MACE-MPA-0+D3(BJ) (machine-learned potential) gives CdIn2S3Se (space group P1) a volume per atom of 26.3 Å³/atom.
Experiment gives YAlO3 (perovskite, Pnma) a formation enthalpy of -1813.4 kJ/mol (298 K). PBE gives YAlO3 (space group R-3c) an E_f of -3.31 eV atom⁻¹.
HSE06 gives a (100)-oriented SSeSn2 surface (space group Pmn2_1) (slab thickness = 8.2 Å) an ionization energy of 5.45 eV.
MACE-MPA-0 (machine-learned potential) predicts that the (001) surface of BaTeO3 (space group P21/m) (13.5 Å film) has a γ_surf of 0.20 J m⁻².
PBE+D3(BJ) predicts that MoSe4Ta (space group C2/m) has an E_f of -0.73 eV atom⁻¹.
PBEsol gives CdZnTe2 (space group R3m) an E_f of -0.37 eV atom⁻¹.
CHGNet 0.3.0 (machine-learned potential) predicts that a sheet of MoS3TeW has a mixing enthalpy ΔH_mix with respect to WMoS4 and WMoTe4 in the same 2D structure of 28.43 meV per atom.
PBE+D3(BJ) gives Bi4S6Sb4Se3Te3 (space group Pm) a mixing energy relative to Bi2Sb2S3Se3 and Bi2Sb2S3Te3 in the Cm structure of 11.08 meV per atom.